Calculated properties

Formula  System  Functional  Remark  Mo 3d5/2 core-level shift vs. Mo bonded to 6 C in gaseous molybdenum hexacarbonyl (adsorbate-free surface work function added) [eV]
Ir(111) with a quarter monolayer of O adsorbed at fcc hollows in a (2×2) pattern  Mo atom (in Cl4Mo; bonded to 4 Cl, and to O and 2 Ir of the surface) of reacted MoCl5 (split into Cl4Mo (on Ir and O) and Cl (on Ir)), coverage 0.98 × 10¹⁴ cm⁻²  RPBE ΔSCF on r2SCAN+rVV10 geometries  not checked against measurements; other products may be lower; less sure for a transition metal in a compound  0.02